- La4PdIn3 [P4/mmm, no. 123]: r²SCAN plasma frequency 3.51 eV, root-mean-square Fermi velocity 4.34 ×10⁵ m/s, interconnect figure of merit ρλ 20.0 ×10⁻¹⁶ Ω m², smallest intraband plasma frequency 3.02 eV, ħω_p (max) 3.73 eV, ρλ product along the best axis 17.1 ×10⁻¹⁶ Ω m²
- EuRh2P2 [I4/mmm, no. 139]: r²SCAN colour parameter L* 75, a* coordinate in CIELAB color space 2, b* (CIELAB color) 3, colour coordinate C* (CIELAB) 3
- Tl4SeCl2 [I-42d, no. 122]: r2SCAN+rVV10 E_f -0.85 eV atom⁻¹
- C10H10N2NaO4ReS2 [P-1, no. 2]: r2SCAN+rVV10 energy above the convex hull 172 meV atom⁻¹, cohesive energy 5.00 eV atom⁻¹, ρ 2.58 g/cm³, E_form (SOC) -0.442 eV atom⁻¹
- CrNiPt2 [P4/mmm, no. 123]: r²SCAN ε2 at 3 eV excluding the intraband (Drude) term 19, ε2 at 5 eV excluding the intraband (Drude) term 6.0
- SrMgAu4Zn2 [R-3m, no. 166]: r²SCAN 450 nm reflectance 59 %, 550 nm reflectance 71 %, 633 nm reflectance 78 %, 650 nm reflectance 78 %
- HfS2 (hafnium disulphide) [P21/m, no. 11]: r²SCAN elastic modulus c11 132 GPa, elastic modulus c12 65.8 GPa, elastic modulus c13 61.1 GPa, elastic modulus c22 129 GPa, elastic modulus c23 37.1 GPa, elastic modulus c33 193 GPa
- NaBa2AlP3 [C2/m, no. 12]: r2SCAN+rVV10 first-neighbor distance r(P–P) 2.24 angstrom, nearest-neighbour bond length d(Al–P) 2.36 angstrom, nearest-neighbour bond length d(Na–P) 2.86 angstrom, nearest-neighbour bond length d(Ba–P) 3.16 angstrom
- Y7Co2Se2 [Imm2, no. 44]: r²SCAN 4d orbital population per Y atom (occupied states) 2.1, normalized first moment of the occupied Y 4d projected density of states about EF -1.67 eV, 3d orbital population per Co atom (occupied states) 7.8, normalized first moment of the occupied Co 3d projected density of states about EF -1.93 eV, 4p orbital population per Se atom (occupied states) 4.7, normalized first moment of the occupied Se 4p projected density of states about EF -4.57 eV
- FeCo3 [I4/mmm, no. 139]: r²SCAN 3d orbital population per Fe atom (occupied states) 6.7, normalized first moment of the occupied Fe 3d projected density of states about EF -2.98 eV, 3d orbital population per Co atom (occupied states) 7.8, normalized first moment of the occupied Co 3d projected density of states about EF -2.75 eV
- MgSb2F12 (magnesium hexafluoroantimonate) [C2, no. 5]: r2SCAN+rVV10 EFG Vzz (Mg) -0.30 ×10²¹ V/m², electric field gradient asymmetry η at the magnesium nucleus 0.05, absolute value of the nuclear quadrupole coupling constant of magnesium 1.44 MHz, highest-frequency Mg NQR line 0.432 MHz, EFG Vzz (Sb) 5.88 ×10²¹ V/m², electric field gradient asymmetry η at the antimony nucleus 0.22
- YCuSb2 [P4/nmm, no. 129]: r²SCAN EFG Vzz (Y) 0.87 ×10²¹ V/m², electric field gradient asymmetry η at the yttrium nucleus 0.00, EFG Vzz (Cu) 0.12 ×10²¹ V/m², electric field gradient asymmetry η at the copper nucleus 0.00, absolute value of the nuclear quadrupole coupling constant of copper 0.614 MHz, highest-frequency Cu NQR line 0.307 MHz